Task: estimate the r²SCAN result for the M-O4TaY(010) surface.
Answer: E_surf 0.80 J m-2

Q: What does r²SCAN give for the (10-10) surface of BaAg4Cd [P-6m2]?
A: The E_surf is 0.67 J m-2.